We ran RPBE//rev-vdW-DF2 on the reaction CH3CH2CHC* → CH3CHCHC* + H* on Ru(10-11) (remark: not checked against measurements) and found that its reaction energy (each species adsorbed separately) is -0.32 eV. When the etch step SOCl2(g) → Cl (on 1 Si) + SOCl (on 1 N), with the surface's N-Si parted (SOCl2 breaking its S-Cl bond) on adsorbate-free β-Si3N4(10-10) (cell area 1.32 nm²) is calculated with HSE06-D3(BJ)//r²SCAN+rVV10 (remark: not checked against measurements), the reaction energy (from the separated reactants to the product) is -4.28 eV. When the elementary step C2H5* + * → C2H4* + H* on C54-TiSi2(111) with Si termination is calculated with RPBE//rev-vdW-DF2 (remark: not checked against measurements), the reaction energy (each species adsorbed separately) is 0.64 eV. We ran r²SCAN+rVV10//rev-vdW-DF2 on the reaction Rh(CH3C(O)CHC(CH2)O)(CO)2* → Rh(CO)2* + CH3C(O)CHC(CH2)O* on Si-terminated MnP-type RhSi(011) (axes b < a < c) (remark: this method puts whole depositions too far uphill) and found that its reaction energy (each species adsorbed separately) is -1.01 eV.